{"compound": "Be₂ZnSe₃", "space_group": "Cc", "system": "(010) facet, 5.6 Å film", "method": "HSE06", "theoretical band gap E_g [eV]": 3.0}
{"compound": "HfTiCoIn", "space_group": "P4mm", "method": "vdW-DF2", "theoretical band gap E_g [eV]": 0.0}
{"compound": "Ca₃Ga₂Ge₂", "space_group": "Immm", "system": "(010) facet, 4.4 Å film", "method": "r2SCAN", "theoretical band gap E_g [eV]": 0.0}
{"compound": "TiFe₂In", "space_group": "P4/mmm", "system": "(110) facet, 6.4 Å film", "method": "r²SCAN+SOC", "remark": "doubtful", "theoretical band gap E_g [eV]": 0.0}
{"compound": "YAgS2", "space_group": "C2", "method": "HSE06", "theoretical band gap E_g [eV]": 2.3}
{"compound": "Ca₂AsI", "space_group": "R3̄m", "system": "(112̄0) facet, 8.7 Å film", "method": "HISS+SOC", "theoretical band gap E_g [eV]": 2.1}
{"compound": "In₂ZrSe₃", "space_group": "P2₁/m", "system": "2D sheet, 2 layers", "method": "LDA", "remark": "doubtful: the gap is so narrow that the bands may be crossed or inverted", "theoretical band gap E_g [eV]": 0.0}
{"compound": "Cu₂SiSe₄", "space_group": "I4̄2m", "system": "(101) facet, 4.7 Å film", "method": "PBEsol", "theoretical band gap E_g [eV]": 0.0}
{"compound": "Ba₄PdCuZn₂", "space_group": "P6̄m2", "system": "(112̄0) facet, 4.5 Å film", "method": "HSE06", "theoretical band gap E_g [eV]": 0.0}
{"compound": "VOBr₂", "space_group": "Immm", "method": "HSE06+D3(BJ)", "theoretical band gap E_g [eV]": 1.1}
{"compound": "FeNi₅", "space_group": "P4/mmm", "system": "(110) facet, 5.2 Å film", "method": "HSE06", "theoretical band gap E_g [eV]": 0.0}
{"compound": "PdAu₂Cu₂Zn₂", "system": "film with its surfaces parallel to the (001) planes, about 12 Å thick (on the ordered crystal's own axes)", "method": "HSE06", "theoretical band gap E_g [eV]": 0.0}